DFT results

## yttrium fluoride in Pm3̄m
r2SCAN meta-GGA results
D_calc: 2.94 g/cm3
E_coh: 6.06 eV/atom
experiment: YF3 (Pnma): cohesive energy 6.14 eV per atom (heats of formation); YF3 (orthorhombic YF3 type, Pnma): density 5.069 g/cm³ (X-ray density, X-ray diffraction)

## HfVO₃ in P6₃/mmc
r2SCAN+U results
bulk modulus B0: 161 GPa